tetragonal ordered Zr0.5Ti0.5O2 (I-4m2), (100) facet, 5.9-Å-thick slab by PBE → electron affinity 4.05 eV
LiGe2N3 (Cmc21), (110) surface, 4.8 Å film by r²SCAN → mean distance to the nearest neighbour 1.818 Å, distance between the film's outermost nuclei 3.591 Å, shortest distance between two atoms 1.757 Å
cubic In (Im-3m), (001) facet, 5.6-Å-thick slab by LDA (remark: doubtful: it includes the strain energy of another functional's geometry) → surface energy 0.64 J/m2 [experiment: In (I4/mmm): mean surface energy 0.63 J/m² (generally measured just below the melting point)]
orthorhombic Ge4 Ti1 V1 (F222), neutral titanium vacancy (Vac_Ti), 36-site supercell, all Δμ = 0 relative to the elemental phases by AM05 (remark: doubtful: it includes the strain energy of another functional's geometry) → formation energy 2.79 eV
tetragonal Al3 As2 P1 (I-4m2), neutral aluminum vacancy (V_Al) (next to 4 As), 30-site supercell by LDA → net spin moment of the cell 1.074 μB, largest spin moment on one atom 0.087 μB
monoclinic ordered MoS1.5Se0.5 (P21/m), 2D slab, 2-layer by r²SCAN+D3(BJ) → mean distance to the nearest neighbour 2.419 Å, height between the outermost atoms 9.568 Å, mean spacing of the layers 6.208 Å
monoclinic Pd1 Pt1 S2 Se2 (Pc), 2D slab, layer number N = 1 by PBEsol (remark: doubtful: it includes the strain energy of another functional's geometry) → formation energy -0.23 eV/atom
monoclinic Cd3 Se2 Te2 Zn1 (Cm), (010) facet, 4.4-Å-thick slab by rSCAN (remark: doubtful: it includes the strain energy of another functional's geometry) → surface energy 0.23 J/m2